formula & space group & case & method & remark & result \\
\hline
LaFCl$_2$ & R3m, No. 160 & +1.5% uniaxial strain along [1-100], other dimensions held & vdW-DF2 & - & hole effective mass (harmonic mean over directions) 1.195 m₀; elastic strain energy 1.301 meV atom⁻¹; uniaxial normal stress (compression negative) 1.393 GPa \\
Ba2CdO3 & Pnma & - & r²SCAN & - & hole effective mass (harmonic mean over directions) 2.114 m₀ \\
2H-barium nickel trioxide & P6$_3$/mmc, No. 194 & +1% biaxial strain in the (0001) plane & PBEsol & - & hole effective mass (harmonic mean over directions) 2.140 m₀; elastic strain energy 1.458 meV atom⁻¹; average in-plane stress (σ$_{xx}$ + σ$_{yy}$)/2 (tensile > 0) 2.122 GPa \\
Ba$_4$Ge$_2$N$_4$Br$_2$ICl & P1, No. 1 & - & r²SCAN & doubtful & hole effective mass (harmonic mean over directions) 2.883 m₀ \\
α-NiMoO4 & C2/m & +0.8% biaxial strain in the (001) plane & PBEsol & doubtful & hole effective mass (harmonic mean over directions) 3.975 m₀ \\
C$_9$H$_9$ClO$_3$ & P2$_1$, No. 4 & at 0.5 GPa & LDA & - & hole effective mass (harmonic mean over directions) 2.403 m₀ \\
NaSnCl3 & Pm & - & PBEsol & doubtful & hole effective mass (harmonic mean over directions) 1.446 m₀ \\
PbBiAsSe5 & P-1 & - & r²SCAN & - & hole effective mass (harmonic mean over directions) 0.738 m₀; Hill shear modulus 12.10 GPa; Hill-averaged Young's modulus 28.74 GPa; Poisson's ratio ν$_H$ in the Hill approximation 0.187; speed of sound (longitudinal, polycrystalline) 2.247 km/s \\